Computed values

The (010) face of HfSiO<sub>4</sub> (space group Cmmm, #65) (slab thickness = 6.5 Å) was studied in LDA, where its calculated band gap equals 1.90 eV. As measured, bulk HfSiO4 (amorphous) has a band gap of 6.0 eV.
Within r2SCAN, the (11-20) surface of LaAlH6 (space group R-3m) (16.1 Å film) is found to have an ionization energy of 5.65 eV.
Within PBEsol, a (100) film of Li<sub>2</sub>AgCd (≈11-Å-thick layer, film plane {110} in the underlying cubic frame, outermost Ag exchanged for Mg) (remark: doubtful) is found to have a density of states within about 0.2 eV of the Fermi level of 0.406 states/eV per atom.
The (11-20) face of GaAlSbAs (space group R3m, #160) (slab thickness = 6.3 Å) was studied in HSEsol, where its calculated band gap equals 0.67 eV.
The (110) face of TiRuNiAl (space group P4mm, #99) (slab thickness = 10.7 Å) was studied in PBE, where its work function equals 4.61 eV.
TiWO<sub>5</sub> (space group Pmn2<sub>1</sub>, #31) was studied in PET-OMat-S (machine-learned potential) (remark: without LO-TO splitting), where its highest zone-center phonon frequency equals 944 cm-1.
Within PBE0@PBE, a V<sub>Al</sub><sup>0</sup> center in ordered Ga<sub>0.5</sub>Al<sub>0.5</sub>N (space group P3m1, #156) (36-atom simulation cell) is found to have a calculated widest gap near the Fermi level of 1.902 eV, a calculated gap between filled and empty levels of 1.109 eV, a net spin moment of the cell of 3 μB and a largest spin moment on one atom of 0.243 μB.
Within PBE, the (100) face of orthorhombic perovskite BaZrS<sub>3</sub> (slab thickness = 10.8 Å) is found to have a mean distance to the nearest neighbour of 2.610 Å, a distance between the film's outermost nuclei of 9.838 Å and a shortest distance between two atoms of 2.351 Å.
Within MACE-MPA-0 (machine-learned potential), Ga<sub>5</sub>BAs<sub>6</sub> (space group P31m, #157) is found to have a volume of 22.0 Å³/atom.
Within PBE, Ba4F4I3Cl (space group I4mm) is found to have a mean electron effective mass of 0.55 m_e.
Pt<sub>3</sub>PdGe<sub>2</sub>Si<sub>2</sub> (space group Pm, #6) was studied in PBEsol, where its density of states within about 0.4 eV of the Fermi level equals 0.270 states/eV per atom.
Within PBEsol, NiFe (space group R-3m, #166) is found to have a lattice constant a of 2.473 Å, a lattice constant c of 12.21 Å, a density of 8.820 g/cm³, a mean distance to the nearest neighbour of 2.473 Å and a shortest distance between two atoms of 2.473 Å. When NiFe (tetrataenite, P4/mmm) is measured, the density is 8.28 g/cm³.
Within PBE, Ta3NbW2C6 (space group P-62m) is found to have a density of states within about 0.4 eV of the Fermi level of 0.611 states/eV per atom.
Within GLLB-SC, Hf<sub>2</sub>ZrSe<sub>6</sub> (space group C2/m, #12) is found to have a calculated smallest direct gap of 1.031 eV.
Within PBEsol, the (001) surface of Ge (space group P43212) (5.3 Å film, hydrogen-capped) is found to have a surface energy relative to the bulk and H2 molecules of 0.481 J/m².
ordered In0.5Ga0.5AlO3 (space group No. 8) was studied in PBEsol+D3(BJ) (remark: doubtful: it includes the strain energy of another functional's geometry), where its formation energy equals -2.31 eV/atom.
Within PBEsol, In<sub>5</sub>Sn (space group R32, #155) (ε<sub>biaxial</sub> = +2%, strain plane (0001)) is found to have a lattice constant a of 5.919 Å and a lattice constant c of 15.58 Å.
Within PBE, the (0001) face of C40 HfSn<sub>2</sub> (slab thickness = 7.7 Å) is found to have a work function of 4.03 eV.
VSnSSe<sub>3</sub> (space group Cm, #8) was studied in PBE+D3(BJ), where its volume equals 21.8 Å³/atom.
A sheet of WTe<sub>2</sub> was studied in LDA, where its electron affinity equals 3.73 eV.
A V<sub>Te</sub><sup>0</sup> center in MoSeTe (space group P-6m2, #187) (24-atom simulation cell) was studied in PBE0@PBE, where its calculated widest gap near the Fermi level equals 1.317 eV and its calculated gap between filled and empty levels equals 1.317 eV.
A Ge<sub>B</sub> center (site 3 of 5) in GaB<sub>5</sub>P<sub>3</sub>As<sub>3</sub> (space group P3m1, #156) (1-in-15 replacement) was studied in PBEsol, where its substitution energy equals 1.47 eV.
Within PBEsol, a Si<sub>Al</sub> center in KAlTe<sub>2</sub> (space group I4/mcm, #140) ((001)-oriented, in-plane biaxial strain of -2%, 1 of 8 sites doped) is found to have a lattice constant a of 8.335 Å, a lattice constant c of 6.930 Å, a mean distance from the doped site to its 4 nearest neighbours of 2.663 Å and a change in volume per atom of 0.033 %.
AlBN<sub>2</sub> (space group P3m1, #156) was studied in GW (G₀W₀@PBE), where its calculated band gap equals 5.58 eV.